Simulation summary

formula; space group; system; experiment; method; result
O12Pb4TiZr3; I4mm, tetragonal; -; -; HSE; ΔHf -2.48 eV per atom
TaO; Pm-3m; (221) surface; -; GGA-PBEsol; WF 3.83 eV
PbBiCrO4; P42/m; -; -; HSE; calculated minimum vertical gap between the valence and conduction bands 2.06 eV
Cr15N64Zn47Zr2; Cm, monoclinic; -; -; r²SCAN; "crystallographic density Dx 5.59 g/cm3; cohesive energy Ec 3.74 eV per atom"
Co(PO2Cl2)Cl·H2O; P21/c, monoclinic; -; -; r²SCAN+U+rVV10; "crystallographic density Dx 2.76 g/cm3; energy above the convex hull of competing phases 72 meV/atom"
Cu2S3Si; Imm2, orthorhombic; -; Cu2S3Si (tetragonal): density 3.63 g/cm³ (300 K, low-temperature allotrope); r²SCAN; "crystallographic density Dx 3.99 g/cm3; energy above the convex hull of competing phases 17 meV/atom; cohesive energy Ec 4.09 eV per atom"
IrRh5Se8; P2/m, monoclinic; -; -; r²SCAN; ΔHf -0.40 eV per atom
Ni6Sn5Zr5; I-4m2, tetragonal; -; -; r²SCAN; "elastic shear modulus 72 GPa; elastic modulus 184 GPa"